Computed values

[PET-OMat-S (machine-learned potential)] CaPtGa (Pnma), -1% uniaxial strain along [100]: total energy per atom referenced to zero strain = 0.462 meV atom⁻¹, uniaxial stress (tension positive) = -0.704 GPa
[DFT-PBE] Tl₂CdGeTe₄ (I-42m, no. 121), +1% [001] uniaxial strain: total energy per atom referenced to zero strain = 0.428 meV atom⁻¹, uniaxial stress (tension positive) = 0.406 GPa
[PET-MAD-S 1.6 (machine-learned potential)] HfO₂ (hafnium(IV) oxide) (Pca2₁, no. 29), (001) in-plane biaxial strain of -2%: total energy per atom referenced to zero strain = 14.01 meV atom⁻¹, mean in-plane stress σ∥ (positive = tensile) = -10.38 GPa
[SevenNet-0 (machine-learned potential)] LiIrGa₂ (Fm-3m, no. 225), (001) in-plane biaxial strain of +3%, no out-of-plane cell relaxation: total energy per atom referenced to zero strain = 18.85 meV atom⁻¹, mean in-plane stress σ∥ (positive = tensile) = 6.684 GPa